Simulation summary

Formula & Space group & System & Functional & Remark & Result \\
\hline
CaIrSn$_2$ & #63 & +1.5% shear strain between [010] and [001] & r²SCAN & - & mean NN distance 2.811 Å; minimum first-shell distance around Ir 2.729 Å; largest Ir–ligand distance in the first coordination shell 3.229 Å \\
MnSe & #194 & - & r²SCAN & not the ground state; doubtful: it relaxed to a cell whose proportions differ from the given one's by over 8% & modulus of rigidity (Hill average) 29.77 GPa; polycrystalline Young's modulus (Hill) 78.66 GPa; stiffness matrix element C11 115.6 GPa; stiffness matrix element C12 55.57 GPa; stiffness matrix element C13 44.71 GPa; stiffness matrix element C33 138.8 GPa \\